Computed values

Compound & Symmetry & Theory & Remark & Result \\
\hline
Nb$_2$Mo$_2$ZrN$_5$ & #44 & PET-OMat-S (machine-learned potential) & without LO-TO splitting & highest zone-center phonon 613 cm⁻¹ \\
Al$_2$Ni$_5$Pt & #166 & EAM (force field) & - & elastic constant C44 34.73 GPa; Poisson's ratio (Hill average) 0.377; longitudinal speed of sound in a polycrystal 4.600 km/s; transverse speed of sound in a polycrystal 2.045 km/s; elastic Debye temperature 296.9 K \\